Calculated properties

compound	case	functional	remark	result
copper at the Σ3 (111)[1$\bar{1}$0] symmetric tilt grain boundary in fcc rhodium	on a Rh site at a distance of 2.2 Å from the grain boundary plane, 1 solute atom per 0.75 nm² of boundary	r2SCAN	this method missed its lab check	solute binding energy relative to a substitutional site in bulk Rh, negative if bound -0.08 eV
Cl segregated to the coincidence interface between Rh(111) and TiN(001)	area per solute 1.00 nm², supercell with 16:11 surface cells, rotation angle 4.3°, in-plane strains in TiN of 2.4% and -0.8%	r2SCAN	not checked against measurements; an idealized interface, with no sites tried inside the TiN	minimum segregation energy over all sites, relative to a substitutional site in bulk Rh (negative if bound) -1.70 eV